DFT results

According to r²SCAN+rVV10, the reaction O-H* + SiH2(NEt2)2 → O-SiH2(NEt2)* + HNEt2 (first ligand exchange) on hydroxylated anatase TiO2(001), with 4.7 terminal OH per nm² (1.28 nm² cell) (remark: this method missed its lab check on barriers; a barrierless path may exist; a higher saddle may lie on the way; the saddle covers only a later part of the step; the saddle covers only part of the step) has a reverse barrier (from the adsorbed products) of 0.53 eV.

At the r²SCAN on r²SCAN+rVV10 geometries level, a surface Zn atom (bonded to 3 F and O, and to Cl of the adsorbate; 1.4 Å below the adsorbate-free surface's top heavy atom) beside reacted SiH2Cl2 (split into ClFH2Si (with F from the slab, with no bond to the surface) and Cl (on Zn)) on fluorinated w-ZnO(10-10), 11.9 F nm⁻² (at a coverage of 0.75/nm²) (remark: the surface is metastable, as it has a lower form; other products may be lower) shows a Bader charge of Zn (ground state) of 1.38 e and a Bader charge of Zn (with the core hole, counting its charge) of 1.97 e.

According to RPBE ΔSCF on r²SCAN+rVV10 geometries, an N atom (in C8H24N4Ta; bonded to 2 C and Ta, and to Ru of the surface; N-C 1.46 to 1.47 Å, N-Ta 2.08 Å, N-surface Ru 2.25 Å) of reacted Ta(NMe2)5 (split into C8H24N4Ta (on Ru) and C2H6N (on Ru)) on pristine ruthenium (0001) substrate (at a coverage of 0.99/nm²) (remark: not checked against measurements; other products may be lower) has a core-level N 1s binding-energy shift (relative to N bonded to 2 C and Ta in gaseous Ta(NMe2)5, a mean over 5 such atoms, after adding the adsorbate-free surface's work function) of 0.98 eV.

According to r²SCAN, platinum dialuminide in No. 225 (cubic fluorite, shear plane (111), shear direction [1-10], all other σij = 0) (remark: past the first instability in r2SCAN) has a strain normal to the plane (at 10.5% shear strain) of -1.7 %, a strain normal to the plane (at 11.4% shear strain) of -2.0 %, a strain normal to the plane (at 12.2% shear strain) of -2.4 % and a strain normal to the plane (at 14% shear strain) of -3.5 %.

According to r²SCAN on HSE06 geometries, Al on Zr's site next to C on O's site in monoclinic ZrO2 in P21/c (charge +2, spin 1/2, on the O site with 3 Zr at a mean 2.09 Å, about C1 symmetry, nucleus: Zr with 6 O at 2.02 to 2.29 Å and 1 C at 2.63 Å, 2.63 Å from the atom with the most spin) has a quadrupole coupling eQVzz/h of ⁹¹Zr of 51.8 MHz and a net spin on the atom (in its Voronoi cell) of 0.119 electrons.

At the rev-vdW-DF2 level, the step Ir(acac)3* → Ir(acac)2* + acac* on the (211) face of iridium precovered by 5.5 NH adsorbates per nm² (1.82 nm² cell, acac: acetylacetonate) (remark: this method missed its lab check on clean surfaces' barriers; the layer rearranges into a higher form than its reference, and a lower one may exist; the search may have missed a lower arrangement of the layer; DFT didn't follow the whole path; the clean surface's value is doubtful; it binds differently on the clean surface) shows an energy of the transition state less that on the clean surface, both relative to the gas of 2.68 eV.

At the ωB97X-D3(BJ) level, the gas-phase insertion Pt(CH3)3Cp + SiCl2 → Pt(SiCl2CH3)(CH3)2Cp shows a reaction entropy at 298 K and 1 bar of -198.3 J/(mol K) and a zero-point contribution to the reaction enthalpy of 7.6 kJ/mol.

At the r²SCAN level, cleavage fracture on (10-11) planes in molybdenum disilicide in No. 180 (C40 structure, cleavage through an atomic plane whose atoms are apportioned to both fragments, Si termination on both faces) (remark: r2SCAN probably overstates the clean faces' magnetism; treated as a metal, though r2SCAN gives it a small gap; this cut was chosen for its relaxed work, and a flat one may break fewer bonds) shows a largest atomic magnetic moment (at a rigid opening of 3.6 Å) of 0.21 μB and a largest atomic magnetic moment (rigidly separated, far apart) of 0.24 μB.